First-principles data

Formula; Symmetry; Case; Method; Remark; Result
C12H10Br2ZnN2O4; P-1; -; HSE06+D3; -; volume 11 Å³/atom
tetragonal Pt5Sn2; P4/mmm; uniaxially strained by +2% along [110], zero transverse strain; DFT (PBEsol); -; "density of states within about 0.2 eV of the Fermi level 0.212 states/eV per atom; energy relative to the unstrained cell 6.383 meV/atom; uniaxial stress, positive in tension 5.616 GPa"
LuMoN2; R-3m; -; DFT (r2SCAN); -; "density 10.90 g/cm³; mean distance to the nearest neighbour 2.229 Å; lattice constant a 3.175 Å; lattice constant c 15.65 Å; mean distance from the Lu site to its 6 nearest neighbours 2.294 Å"
hexagonal Ba2Cu2BiAs; P-6m2; pressure: 1.5 GPa; DFT (r2SCAN); -; "lattice constant a 8.989 Å; lattice constant c 9.324 Å; density 6.980 g/cm³; mean distance to the nearest neighbour 2.816 Å; shortest distance from Cu to its first shell of neighbours 2.418 Å; longest distance from Cu to its first shell of neighbours 2.743 Å"
MnFe6Ge6; P6/mmm; +2% uniaxial strain along [11-20]; N12; -; "density of states within about 0.4 eV of the Fermi level 0.876 states/eV per atom; spin polarisation near the Fermi level -43.88 %; largest spin moment on one atom 3.532 μB"
cubic Zr4Pt7Ge6; Im-3m; -; PET-OMAD-S (machine-learned potential); -; bulk modulus 172 GPa
tetragonal HfGeSi2O8; I-4m2; -; DFT (PBEsol); -; electron effective mass 0.38 m_e
tetragonal Ag9Li; P4/m; -; DFT (PBEsol); -; formation energy -0.1 eV/atom
CaCdO2; P4/mmm; -; MACE-MPA-0 (machine-learned potential); -; volume 14 Å³/atom
tetragonal La2Li3AlGe4; P-4m2; -; hybrid DFT (HSE06); -; calculated band gap 0.0 eV
tetragonal Fe8Ag; I4/mmm; -; DFT (PBEsol); -; "density of states within about 0.2 eV of the Fermi level 1.035 states/eV per atom; spin polarisation near the Fermi level -13.31 %; largest spin moment on one atom 2.422 μB"
CrIrZn4; C2/m; -; DFT (r2SCAN); not the ground state; volume 14 Å³/atom